Simulation summary

a-Al₂O₃ (7.2 OH/nm²), F atom (in a molecule with no bond to the surface; bonded to S; F-S 1.57 Å) of intact adsorbed SF4, coverage 0.90 per nm² by r2SCAN on r2SCAN+rVV10 geometries (remark: one small patch, and a learned potential made the glass; the surface is metastable, as it has a lower form; partly dissociated, with a bond stretched by over 18%; at best metastable, as a reacted form is lower) => Bader charge of F (ground state) -0.66 e
fluorinated monoclinic HfO₂(1̄11) surface (18.3 F/nm²), surface F atom (bonded to Hf, and to Hf of the adsorbate; 0.1 Å below the adsorbate-free surface's top heavy atom) beside intact adsorbed HfCl4, coverage 0.76 per nm² by r2SCAN on r2SCAN+rVV10 geometries (remark: the surface is metastable, as it has a lower form; partly dissociated, with a bond stretched by over 18%; a bond of the surface opens) => Bader charge of F (ground state) -0.74 e, Bader charge of F (with the core hole, counting its charge) -0.01 e